Calculated properties

InAlP2 in P-4m2, #115, H substituting for P (H(P))
functional: DD-RSH-CAM
upper limit of the stable charge-state range: 2 e

Zn2SnO4 (P4122):Ta_Sn 25%, 3.1×10²¹ cm⁻³, non-SOC calculation, ordered array of neutral impurities, host at its undoped r2SCAN lattice constants
functional: LAK on r2SCAN geometries
remark: not checked against measurements
⟨E⟩ − E_VBM of the lowest Ta d conduction-band level: 4.34 eV
minimum energy of the lowest Ta d level in the CB, measured from the valence band maximum: 4.10 eV
top of the lowest Ta d-state band in the conduction band, VBM-referenced: 4.49 eV
occupation of the lowest conduction-band Ta d level: 11 %
Ta-projected weight of the lowest Ta d state in the conduction band: 62 %

monoclinic ZrO2 in P21/c, F on O's site next to F on O's site, charge +1, spin 1/2, on the O site with 3 Zr at a mean 2.09 Å and the O site with 3 Zr at a mean 2.09 Å, about C1 symmetry, nucleus: Zr with 7 O at 2.05 to 2.25 Å, 3.34 Å from the atom with the most spin
functional: hybrid DFT (HSE06)
remark: hardly checked against measurements for such a metal; much of the isotropic part may be the PAW potential's error; the isotropic part is numerically unsure by about 3 MHz; the orbital term is left out, and may be large; the isotropic part lacks core polarization
isotropic hyperfine parameter a for zirconium-91: -7.27 MHz

near-interface V_O, amorphous SiO2 on 1L MoS2, 8.0 Å into the amorphous SiO2 from interface 1, total charge 0, reaction: Si-Si + a free H atom → Si• + H-Si, or a bridge of H
functional: RPBE
remark: one path at one site in one model; may include a change elsewhere in the stack; the start is hardly a minimum; not checked against measurements
energy of the initial state relative to the neutral site alone and an isolated H atom: 0.29 eV

cleavage of CH3Cl* into CH3* and Cl* on Al/Cu-terminated η2-CuAl(001) (setting with b shortest and a longest)
functional: harmonic transition-state theory on rev-vdW-DF2
remark: this method missed its lab check on barriers
log10(k_f/s⁻¹) at 200 °C: 8.0
log10(k_f/s⁻¹) at 300 °C: 8.9
log10(k_f/s⁻¹) at 400 °C: 9.5
log10 of the reverse rate coefficient in s⁻¹ per surface site at 300 °C, for unit coverages of the reacting species: -10.7
log10 γ at 300 °C, γ = reaction probability per gas-surface collision: -2.5

SiH4* → SiH3* + H* on tetragonal MoSi2(112), Si-terminated, 2.4 (CH3)3CN nm⁻² precoverage, supercell area of 1.65 nm²
functional: harmonic transition-state theory on rev-vdW-DF2
remark: this method missed its lab check on clean surfaces' barriers
log10(k_f/s⁻¹) at 200 °C: 0.7
log10(k_f/s⁻¹) at 300 °C: 2.5
log10(k_f/s⁻¹) at 400 °C: 3.7
log10 of the reverse rate coefficient in s⁻¹ per surface site at 300 °C, for unit coverages of the reacting species: -2.2
log10 of the reactive uptake coefficient at 300 °C, excluding site blocking by the layer: -9.3

the reaction RuO4* → RuO3* + O* on Ru/Si-terminated CsCl-type RuSi(110) precovered with 4.1 N(CH3)2 per nm², 0.97 nm² cell
functional: optB88-vdW//rev-vdW-DF2
remark: the same calculation in rev-vdW-DF2 missed its lab check on clean surfaces' barriers; the surface itself rearranges; the layer rearranges into a higher form than its reference, and a lower one may exist; only an estimate, as no saddle converged
transition-state energy referenced to the vapour-phase reactant: -3.39 eV
transition-state energy relative to that on the clean surface, both referenced to the gas phase: 0.80 eV

reaction cyclo[C(CH3)CH2CH2CHCH]* → MeCpH* + H* on Si-terminated HfSi(210) (axes b < c < a), MeCpH: 1-methylcyclopentadiene
functional: harmonic transition-state theory on rev-vdW-DF2
remark: this method missed its lab check on barriers
log10(k_f/s⁻¹) at 200 °C: 8.7
log10(k_f/s⁻¹) at 300 °C: 9.5
log10(k_f/s⁻¹) at 400 °C: 10.1
log10 of the reverse rate coefficient in s⁻¹ per surface site at 300 °C, for unit coverages of the reacting species: 8.6